Simulation summary

With r2SCAN meta-GGA, we obtain for Rh (fcc) sigma-9 (114)[1-10] symmetric tilt boundary containing Ag (most stable site, solute coverage of 1 atom per 1.23 nm²) a minimum Ag-Rh distance from the solute of 2.74 Å, an Ag solute charge from Bader analysis of 0.10 e and a V_Voronoi of the Ag solute of 16.0 Å^3.